Computed values

compound, space group, case, theory, remark, result
"amorphous Si3N4, surface groups: 4.3 NH2/nm² + 4.3 NH/nm²", -, "reaction N-H* + PH2(tBu) → N-PH2* + isobutane (PH2(tBu) = (tert-butyl)phosphine), in-plane cell area 1.16 nm²", rev-vdW-DF2//r2SCAN+rVV10, not checked against measurements; its edge-sharing tetrahedra may be unusually reactive; one patch of a glass that a learned potential made; the slab has a lower form, "reaction energy (from the separated reactants to the adsorbed products) -0.45 eV; reaction energy (from the separated reactants to the separated products) -0.15 eV; reaction energy (from the separated reactants to the separated products, with the surface annealed) -0.31 eV; desorption energy of the gaseous product 0.30 eV"
c-boron nitride, -, "Sb at the B position (SbB), neutral defects at 1e20 cm⁻³", r2SCAN + T-matrix and Boltzmann transport, this method missed its lab check, mean phonon-defect scattering rate from the mass change alone (3 THz) 2.8 ns⁻¹; mean phonon-defect scattering rate from the mass change alone (4 THz) 15 ns⁻¹; mean phonon-defect scattering rate from the mass change alone (6 THz) 660 ns⁻¹; mean phonon-defect scattering rate from the mass change alone (8 THz) 250 ns⁻¹; mean phonon-defect scattering rate from the mass change alone (12 THz) 66 ns⁻¹; mean phonon-defect scattering rate from the mass change alone (16 THz) 57 ns⁻¹
InGaZnO4, P2/m, "vacancy of O, with its cations ordered, on the O site with 3 In + 1 Zn neighbours at a mean 2.12 Å, net spin 0 μB at charge +2 and 1 μB at charge +1, in a metastable form at charge +2", DD-r2SCAN, one charge is never the lowest (negative U), mass-weighted displacement ΔQ between the charge states (+2/+1) 4.34 amu^½ Å; largest displacement of an atom between the charge states (+2/+1) 0.29 Å
adsorbate-free Mo(110), -, "O atom (in MoO2; bonded to Mo, and to 3 Mo of the surface) of the adsorbed product of the step MoO2Cl* → MoO2* + Cl* (earlier: MoO2Cl2 dissociates at its bond to Cl), surface concentration Γ = 0.89 nm⁻²", r2SCAN ΔSCF on r2SCAN+rVV10 geometries, not checked against measurements; the product may have lower forms, "core-level O 1s binding-energy shift (relative to O bonded to Mo in gaseous MoO2Cl2, after adding the adsorbate-free surface's work function) -2.91 eV; initial-state part of the O 1s shift (relative to O bonded to Mo in gaseous MoO2Cl2, after adding the adsorbate-free surface's work function) 0.01 eV; final-state (screening) part of the O 1s shift (relative to O bonded to Mo in gaseous MoO2Cl2, after adding the adsorbate-free surface's work function) -2.92 eV"
a-InGaZnO (In:Ga:Zn = 3:1:1), -, "O atom (neighbours Ga at 1.80 Å (which has 4 O), In at 2.06 Å (4 O), Zn at 2.06 Å (5 O); 3.22 Å from the defect) at an O vacancy (charge 0; the missing O was bonded to 3 In and 1 Ga; nearest metals Ga at 1.6 Å, In at 1.8 Å, In at 2.4 Å, In at 2.7 Å and In at 3.4 Å)", DFT (r2SCAN), such values missed their lab check; a learned potential made the glass, quadrupole coupling C_Q of ¹⁷O 4.97 MHz; field-gradient asymmetry η 0.64
titanium disilicide, Fddd, "vacancy-assisted Ru migration, substitutional on the Ti site, paired with V_Ti, lattice parameters a < b < c", DFT (r2SCAN), -, Bader charge of Ru (in the lowest state) -0.71 e; magnetic moment of Ru (in the lowest state) 0.0 μB; relaxation volume (in the lowest state) -9.6 Å³; shortest Ru-Si distance (in the lowest state) 2.50 Å; shortest Ru-Ti distance (in the lowest state) 3.19 Å
substitutional Sn on the In site near the amorphous Al2O3/bixbyite In2O3(001) interface, -, "0.9 Å away from interface 1, within the bixbyite In2O3", DFT (r2SCAN), one site in one model; shallow levels aren't counted, stable charge across the gap of bixbyite In2O3 1 e
dimerized Si(100)-(2×1) surface saturated with one H atom per dimer atom, -, "PCl3 adsorbed, in-plane cell area 1.18 nm²", ωB97M-V//r2SCAN+rVV10, not checked against measurements, molecular adsorption energy (negative if bound) -0.39 eV
a-InGaZnO (In:Ga:Zn = 1:1:4), -, "Zn atom (bonded to 4 O; to 5 O without the defect; 3.92 Å from the defect) at interstitial H (charge +1; as a hydroxyl; nearest metals Zn at 2.5 Å, Zn at 2.5 Å, In at 2.6 Å, Zn at 2.7 Å and In at 2.7 Å)", DFT (r2SCAN), such values missed their lab check; a learned potential made the glass; includes a lasting rearrangement of the glass, quadrupole coupling C_Q of ⁶⁷Zn 25.4 MHz; field-gradient asymmetry η 0.80
dissociative electron attachment to gas-phase Sr(OH) giving OH⁻ and Sr, -, -, r2SCAN-D4//ωB97X-D3(BJ), not checked against measurements, thermochemical threshold energy at 0 K 2.71 eV
"bare, unpassivated (110) RuAl", -, "intact adsorbed EtCOOH, surface concentration Γ = 1.00 nm⁻²", r2SCAN on r2SCAN+rVV10 geometries, -, work function with the adsorbate 3.98 eV
amorphous Ga2O3, -, "Ga atom (bonded to 5 O; 2.44 Å from the defect) at interstitial H (charge +1; as a hydroxyl; nearest metals Ga at 2.4 Å, Ga at 2.5 Å, Ga at 3.0 Å, Ga at 3.3 Å and Ga at 3.4 Å)", DFT (r2SCAN), such values missed their lab check; a learned potential made the glass, quadrupole coupling C_Q of ⁷¹Ga 11.8 MHz; field-gradient asymmetry η 0.80
"vacancy-compensated Zn-doped Hf0.5Zr0.5O2 (monoclinic, P21/c) with 3.12% Zn on cation sites and 1.56% vacancies on O sites", -, "polar-phase (001) in-plane lattice, ε_∥ = +2%, this phase in its lowest-energy epitaxial orientation, single quasirandom Zr16Hf15ZnO63 supercell", r2SCAN+rVV10, not checked against measurements, shortest edge of the pseudocubic cell 5.135 Å; middle edge of the pseudocubic cell 5.139 Å; longest edge of the pseudocubic cell 5.348 Å
clean m-HfO2(001), -, "F atom (bonded to Hf of the surface; accepting an H bond from O) of reacted HF (split into F (on Hf) and H (on O)), surface concentration Γ = 0.95 nm⁻²", HSE06 ΔSCF on r2SCAN+rVV10 geometries, "its lab check passed, but had no case like this; the surface is metastable, as it has a lower form; other products may be lower", "core-level F 1s binding energy (from the vacuum level of the adsorbate-free surface, calibrated to one measured line) 690.43 eV"
gas-phase electron-impact dissociative ionization GeH(OH)3 + e⁻ → H⁺ + Ge(OH)3 + 2e⁻, -, -, CCSD(T)//ωB97X-D3(BJ), not checked against measurements, thermochemical threshold energy at 0 K 17.20 eV
splitting of surface-bound SiHOC(CH3)(CHC(CH3)(O)) into surface-bound acac and SiH fragments on the CoSi2(111) slab terminated by silicon, -, acac: acetylacetonate, rev-vdW-DF2, not checked against measurements, reaction energy (each species adsorbed separately) 0.43 eV